DFT results

Cd_i in ordered Mg0.2Cd0.8Se (I-4) was studied in r²SCAN+rVV10 with HSE06 band edges (remark: further charges may be stable), where its (+2/+1) defect level above the top of the valence band equals 1.72 eV, its (+2/+1) defect level below the bottom of the conduction band equals 0.22 eV, its (+1/0) defect level above the top of the valence band equals 1.86 eV and its (+1/0) defect level below the bottom of the conduction band equals 0.08 eV.

As_i in CaAl2Si2-type BaMg2As2 (P-3m1) was studied in r²SCAN+rVV10 with HSE06 band edges (remark: further charges may be stable), where its (+3/+2) defect level above the top of the valence band equals 0.26 eV, its (+3/+2) defect level below the bottom of the conduction band equals 1.41 eV, its (+2/+1) defect level above the top of the valence band equals 0.42 eV, its (+2/+1) defect level below the bottom of the conduction band equals 1.25 eV, its (+1/0) defect level above the top of the valence band equals 0.91 eV and its (+1/0) defect level below the bottom of the conduction band equals 0.76 eV.

Within DD-RSH-CAM, N on O's site in BaCl2·H2O (Pnma) is found to have a (+1/0) defect level above the top of the valence band of 3.42 eV, a (+1/0) defect level below the bottom of the conduction band of 5.21 eV, a (0/-1) defect level above the top of the valence band of 4.52 eV and a (0/-1) defect level below the bottom of the conduction band of 4.11 eV.

V_Pr in sodium praseodymium telluride NaPrTe2 (Fd-3m) was studied in r²SCAN+rVV10 with HSE06 band edges (remark: further charges may be stable; 4f levels left out), where its (+3/+2) defect level above the top of the valence band equals 0.04 eV, its (+3/+2) defect level below the bottom of the conduction band equals 1.58 eV, its (+2/+1) defect level above the top of the valence band equals 0.11 eV, its (+2/+1) defect level below the bottom of the conduction band equals 1.51 eV, its (+1/-2) defect level above the top of the valence band equals 0.76 eV and its (+1/-2) defect level below the bottom of the conduction band equals 0.87 eV.

Within HSE06, Cl_O in AlAsO4 (P3121) (site 6c at 0.12 0.71 0.79) is found to have a (+1/-1) defect level above the top of the valence band of 4.26 eV and a (+1/-1) defect level below the bottom of the conduction band of 2.02 eV.

Within r²SCAN with HSE06 band edges, Mg_Cu in copper nitride Cu3N (Pm-3m) is found to have a (+1/0) defect level above the top of the valence band of 0.85 eV and a (+1/0) defect level below the bottom of the conduction band of 0.02 eV.

Ce on Pd's site in Nb2Pd3Se8 (Pbam) (site 4g at 0.14 0.28 0) was studied in HSE06 (remark: further charges may be stable), where its (+1/0) defect level above the top of the valence band equals 0.73 eV and its (+1/0) defect level below the bottom of the conduction band equals 0.28 eV.

Within DD-RSH-CAM, H_i in GaGeTe (R-3m) is found to have a (+1/-1) defect level above the top of the valence band of 0.32 eV and a (+1/-1) defect level below the bottom of the conduction band of 0.67 eV.

Within r²SCAN+rVV10 with HSE06 band edges, Ag on Cd's site in AgCd2InSe4 (I-42m) is found to have a (0/-1) defect level above the top of the valence band of 0.16 eV and a (0/-1) defect level below the bottom of the conduction band of 1.03 eV.

V_Ge in Tl2GeSe3 (P-1) was studied in r²SCAN+rVV10 with HSE06 band edges (remark: further charges may be stable), where its (+2/0) defect level above the top of the valence band equals 0.13 eV, its (+2/0) defect level below the bottom of the conduction band equals 1.47 eV, its (0/-2) defect level above the top of the valence band equals 0.85 eV, its (0/-2) defect level below the bottom of the conduction band equals 0.75 eV, its (-2/-4) defect level above the top of the valence band equals 1.12 eV and its (-2/-4) defect level below the bottom of the conduction band equals 0.48 eV.

Within r²SCAN+rVV10 with HSE06 band edges, Ba_Rb in rubidium cadmium chloride RbCdCl3 (Pnma) (remark: further charges may be stable) is found to have a (+1/0) defect level above the top of the valence band of 4.14 eV and a (+1/0) defect level below the bottom of the conduction band of 0.98 eV.

O vacancy in HfOS (P213) was studied in HSE06 (remark: further charges may be stable), where its (+2/+1) defect level above the top of the valence band equals 1.94 eV, its (+2/+1) defect level below the bottom of the conduction band equals 2.07 eV, its (+1/0) defect level above the top of the valence band equals 2.42 eV and its (+1/0) defect level below the bottom of the conduction band equals 1.60 eV.

Within DD-RSH-CAM, N vacancy in wurtzite AlN (P63mc) is found to have a (0/-1) defect level above the top of the valence band of 5.45 eV, a (0/-1) defect level below the bottom of the conduction band of 1.02 eV, a (-1/-2) defect level above the top of the valence band of 6.09 eV and a (-1/-2) defect level below the bottom of the conduction band of 0.38 eV.

Si_La-Si_La in A-type La2O3 was studied in r2SCAN, where its (+3/+2) defect level above the top of the valence band equals 0.03 eV and its (+2/0) defect level above the top of the valence band equals 3.55 eV.

Si_Ga in ordered AgGa0.5Al0.5Se2 (I-4) was studied in r²SCAN+rVV10 with HSE06 band edges, where its (+1/0) defect level above the top of the valence band equals 1.86 eV and its (+1/0) defect level below the bottom of the conduction band equals 0.02 eV.

Pt on Zr's site in ZrO2 (Pca21) was studied in HSE06, where its (+2/+1) defect level above the top of the valence band equals 0.26 eV, its (+2/+1) defect level below the bottom of the conduction band equals 5.24 eV, its (+1/0) defect level above the top of the valence band equals 1.07 eV, its (+1/0) defect level below the bottom of the conduction band equals 4.44 eV, its (0/-1) defect level above the top of the valence band equals 2.87 eV and its (0/-1) defect level below the bottom of the conduction band equals 2.64 eV.

Within HSE06, Li_Zn in Zn2OS (I-42d) (remark: further charges may be stable) is found to have a (0/-1) defect level above the top of the valence band of 0.43 eV and a (0/-1) defect level below the bottom of the conduction band of 2.12 eV.

Within HSE06, Li_Zn in ZnIn2TeSe3 (P1) (remark: further charges may be stable) is found to have a (0/-1) defect level above the top of the valence band of 0.05 eV and a (0/-1) defect level below the bottom of the conduction band of 1.60 eV.

Within HSE06, N_Te in LaSb3Te6 (P21/m) (site 2e at 0.6 0.25 0.92) is found to have a (0/-1) defect level above the top of the valence band of 0.00 eV and a (0/-1) defect level below the bottom of the conduction band of 0.83 eV.

Within HSE06, Li_Mg in magnesium tin nitride MgSnN2 (Pna21) (remark: further charges may be stable) is found to have a (0/-1) defect level above the top of the valence band of 0.66 eV and a (0/-1) defect level below the bottom of the conduction band of 1.61 eV.

P_Si-N_C in 4H-SiC was studied in HSE06, where its (+2/0) defect level above the top of the valence band equals 2.02 eV and its (+2/0) defect level below the bottom of the conduction band equals 1.12 eV.

Ni_Mg in olivine-type Mg2SiS4 (Pnma) (site 4a at 0 0 0) was studied in r²SCAN with HSE06 band edges, where its (-1/-2) defect level above the top of the valence band equals 3.76 eV and its (-1/-2) defect level below the bottom of the conduction band equals 0.27 eV.

C on Al's site next to interstitial O in α-Al2O3 (R-3c) was studied in HSE06 (remark: the host may rearrange around C_Al–O_i(+3)), where its (+3/+2) defect level above the top of the valence band equals 0.51 eV and its (+3/+2) defect level below the bottom of the conduction band equals 7.60 eV.

Y on Ca's site next to a vacancy of Ca in CaF2 (Fm-3m) was studied in PBE0 (remark: the host may rearrange around Y_Ca–v_Ca(-3); at or just beyond a band edge in HSE06), where its (-1/-3) defect level above the top of the valence band equals 9.94 eV and its (-1/-3) defect level below the bottom of the conduction band equals 0.27 eV.